crystal & symmetry & method & bulk modulus [GPa] \\
\hline
In$_{2}$AlP$_{2}$As & P3m1 & PBEsol & 68 \\
ordered Sn$_{0.5}$Si$_{0.5}$C & P$\bar{6}$m2 & rev-vdW-DF2 & 74 \\
ordered Hg$_{0.5}$Zn$_{0.5}$Te & R3m & Stillinger-Weber (force field) & 48 \\
MgCdZn4O6 & Cm & PBEsol & 132 \\